[DFT (PBEsol)] perfect crystal of fluorite NiSi2, T = 0 K, pulled ⊥ (111), fixed transverse lattice, no shear, minimal cell (no slip possible), σ > 0 in tension: normal stress at 18% strain = 24.8 GPa, normal stress at 21% strain = 26.2 GPa, normal stress at 24% strain = 27.7 GPa, normal stress at 27% strain = 29.0 GPa, normal stress at 30% strain = 29.9 GPa, normal stress at 33% strain = 30.6 GPa
[DFT (PBEsol)] Sb_Cu at the fcc Cu Σ9 (221)[1-10] symmetric tilt grain boundary, 1 Sb atom per 0.39 nm² of GB, loaded normal to the GB at 0 K, lateral dimensions fixed, 80-site bicrystal, minimum width 5.1 Å, GB spacing 12 Å, strain relative to the clean bicrystal length, tension positive (remark: not fully relaxed): normal stress at 24% strain = 9.2 GPa